{"compound": "CeNiAl4 (001)", "space_group": "Cmcm", "system": "Al termination above CeNiAl", "method": "r2SCAN meta-GGA", "work function [eV]": 3.63}
{"compound": "monoclinic ZrO2", "space_group": "P21/c", "system": "N on O's site next to Y on Zr's site", "method": "HSE06 hybrid DFT", "transition level above valence band (+4/+3) [eV]": 0.95, "transition level below conduction band (+4/+3) [eV]": 4.26, "transition level above valence band (+3/+1) [eV]": 1.69, "transition level below conduction band (+3/+1) [eV]": 3.51, "transition level above valence band (+1/-2) [eV]": 2.12, "transition level below conduction band (+1/-2) [eV]": 3.09}
{"compound": "Ba2NH (barium nitride hydride)", "space_group": "R-3m", "system": "S_N", "method": "HSE06 hybrid DFT", "remark": "further charges may be stable", "transition level above valence band (+1/0) [eV]": 1.98, "transition level below conduction band (+1/0) [eV]": 0.00}
{"compound": "Zn3BeO4 (110)", "space_group": "Pmn2_1", "system": "BeO termination above ZnO, from the bulk band edges", "method": "HSE06 hybrid DFT", "electron affinity [eV]": 3.93}
{"compound": "TiO2 (titanium dioxide)", "system": "Cl interstitial migration, rutile, -1 charge state", "method": "r2SCAN meta-GGA", "remark": "r2SCAN's barrier changed by +0.42 eV from the smaller supercell to the larger, so it may not be converged in the cell's size; In r2SCAN another form that isn't compact lies up to 0.5 eV below the one that the barrier counts from; this method missed its lab check", "migration barrier (in all three dimensions) [eV]": 1.44}
{"compound": "BaAu3Ge (001)", "space_group": "P4/nmm", "system": "a half-occupied layer of Ba termination above Au", "method": "r2SCAN meta-GGA", "surface energy [J/m2]": 0.79}
{"compound": "Ca2B2O5 (calcium pyroborate)", "space_group": "P2_1/c", "system": "neutral Vac_Ca, 4e site (0.21, 0.05, 0.29), under Ca-rich conditions", "method": "r2SCAN meta-GGA", "formation energy [eV]": 10.59}
{"compound": "Ca2PtSnO6", "space_group": "P2_1/c", "system": "La_Ca", "method": "r²SCAN with HSE06 band edges", "remark": "further charges may be stable", "emission width at 300 K (hole capture at charge 0) [eV]": 0.58}
{"compound": "LiAlTe2", "space_group": "I-42d", "system": "N on Te's site, in the growth that favours it most", "method": "r²SCAN+rVV10 with HSE06 band edges", "remark": "further charges may be stable", "formation energy with Fermi level at valence band top (charge 0) [eV]": 3.17, "formation energy with Fermi level at valence band top (charge -1) [eV]": 3.74}
{"compound": "Cu2MgO4", "space_group": "I4_1/a", "system": "Cu_i", "method": "r²SCAN with HSE06 band edges", "remark": "further charges may be stable", "zero phonon line (hole capture at charge +1) [eV]": 1.29, "relaxation energy (hole capture at charge +1) [eV]": 0.22, "mean phonon energy (hole capture at charge +1) [meV]": 36, "lower bound on the Huang Rhys factor (hole capture at charge +1)": 6.1, "classical barrier to nonradiative capture (hole capture at charge +1) [eV]": 1.27, "emission peak if radiative (hole capture at charge +1) [eV]": 1.06}
{"compound": "Fe10O11", "space_group": "P-1", "system": "neutral O vacancy, site 2i at 0.44 0.84 0.1, O-rich", "method": "r²SCAN+U", "change of net moment [μB]": 0.0}
{"compound": "Ca3Pd7Si4 (001)", "space_group": "C2/m", "system": "Si termination above PdSi and, on the other side, Pd termination above Ca", "method": "r2SCAN meta-GGA", "mean surface energy [J/m²]": 1.21, "mean tensile surface stress averaged over directions [N/m]": -0.3}